First-principles data

Compound & Space group & System & Functional & Remark & Result \\
\hline
HfTiSnO$_{6}$ & P312 & under an applied pressure of 4.5 GPa & LDA+U & - & calculated minimum direct band gap 2.699 eV \\
GaAlS$_{3}$ & Cc & - & PET-OMAD-S (machine-learned potential) & - & B$_{0}$ 33 GPa \\
A15 V$_{3}$Ir & - & [001], [110] shear strain component = +0.75% & HSE & - & lowest zone-centre optic mode frequency (negative when imaginary) 148.7 1/cm \\
MgLu$_{2}$RhO$_{6}$ & R-3 & - & r2SCAN+rVV10 & - & formation energy -2.8 eV/atom \\
ZnY$_{2}$ & P4/mmm & - & HSE & - & electronic density of states near the Fermi level (within about 0.2 eV) 0.917 states/eV per atom \\
BeCu$_{2}$BrCl$_{3}$ & Cm & -2.4% isotropic strain within the (010) plane & PET-OMat-S (machine-learned potential) & without LO-TO splitting & highest optical phonon frequency at Γ 535 1/cm \\
HfTiGeSi$_{3}$ & C2 & - & PET-OMat-S (machine-learned potential) & - & Hill shear modulus 88.54 GPa; E$_{Hill}$ 215.9 GPa; isotropic Poisson ratio (VRH) 0.219; polycrystalline longitudinal sound velocity 6.045 km/s; aggregate shear-wave velocity V$_{S}$ 3.625 km/s; Debye temperature from elastic constants 476.4 K \\
Tl$_{2}$Ga$_{2}$AlAs$_{5}$ & R3m & - & r²SCAN & - & electronic density of states near the Fermi level (within about 0.2 eV) 0.026 states/eV per atom \\
Ca$_{3}$Hf$_{2}$ZrO$_{9}$ & Cmmm & - & HSE & - & V/N 14 Å3/atom \\
IrCuGaAl & Cmme & - & GGA-PBEsol & - & lowest zone-centre optic mode frequency (negative when imaginary) 69.85 1/cm; dimensionless electron–phonon coupling λ$_{el}$-ph 0.174; mean free path of electrons at 300 K 41.85 nm \\
LiSi$_{2}$P$_{3}$ & Imm2 & - & GGA-PBEsol & without LO-TO splitting & highest optical phonon frequency at Γ 519 1/cm \\
CaRh$_{3}$SnGe & P-6m2 & - & rev-vdW-DF2 & doubtful & electronic density of states near the Fermi level (within about 0.4 eV) 0.527 states/eV per atom \\
GaAl$_{2}$As$_{3}$ & Imm2 & under an applied pressure of 2 GPa & r²SCAN & without LO-TO splitting & highest optical phonon frequency at Γ 374 1/cm \\
ScBi$_{2}$S$_{4}$Br & C2/m & - & BEEF-vdW & - & lowest zone-centre optic mode frequency (negative when imaginary) 42.37 1/cm \\
ZnSnSb2 & I-42d & -0.75% biaxial strain in the (110) plane & HSE & - & V/N 31 Å3/atom \\
HfZrZnIn & I4/mmm & under an applied pressure of 15 GPa & SevenNet-0 (machine-learned potential) & - & lowest zone-centre optic mode frequency (negative when imaginary) 88.27 1/cm \\
In$_{2}$AlP$_{2}$As & P3m1 & - & r²SCAN & - & electron effective mass 0.10 m_e \\
Sn$_{5}$CdS$_{6}$ & C2/m & fixed Pb$_{5}$CdS$_{6}$ cell & HSE & - & calculated minimum direct band gap 0.932 eV \\
Ni$_{6}$GeAs & P4/mmm & - & HSE & doubtful: it includes the strain energy of another functional's geometry & formation energy -0.2 eV/atom \\
HfSi$_{2}$C$_{3}$ & P3m1 & - & WC & - & formation energy -0.1 eV/atom \\
HfCo$_{2}$Ag & P4/mmm & - & BEEF-vdW & - & elastic stiffness c12 95.04 GPa; elastic stiffness c13 127.9 GPa; elastic stiffness c33 217.4 GPa; elastic stiffness c44 109.8 GPa; largest local spin magnetic moment μ$_{spin}$ 0.597 μB; isotropic Poisson ratio (VRH) 0.281 \\
SrP4 & P21/c & - & PET-OMAD-S (machine-learned potential) & - & V/N 25 Å3/atom \\
orthorhombic silicon disulfide & Ibam & [100], [010] shear strain component = +1.8% & DFT-LDA & - & calculated minimum direct band gap 2.896 eV \\
Sc2O2S & P-3m1 & - & GGA-PBEsol & - & elastic stiffness c13 97.38 GPa; elastic stiffness c33 245.1 GPa; elastic stiffness c44 94.92 GPa; isotropic Poisson ratio (VRH) 0.277; polycrystalline longitudinal sound velocity 8.097 km/s; aggregate shear-wave velocity V$_{S}$ 4.497 km/s \\